## LiMgZn3Al [R3m]
vdW-DF results
remark: doubtful: it includes the strain energy of another functional's geometry
mixing enthalpy with respect to R-3m Mg2Zn3Al and R-3m Li2Zn3Al: -18.25 meV/atom

## Li3MgZn6Al2 [R3m]
DFT (PBEsol) results
remark: doubtful
mixing enthalpy with respect to R-3m Mg2Zn3Al and R-3m Li2Zn3Al: -15.25 meV/atom